Simulation summary

clean W(110), MoF6 adsorbed on a full inhibitor layer of bis(dimethylamino)dimethylsilane (bound by SiMe2(NMe2)2 → SiC4H12N* + C2H6N*; 1.3 per nm²), cell footprint 1.48 nm² by r2SCAN+rVV10 => closest F···W contact, F of the molecule to W of the surface 2.08 Å, z-position of the precursor Mo relative to the top heavy atom of the undisturbed layer -0.1 Å, Bader net charge of the adsorbate -1.81 e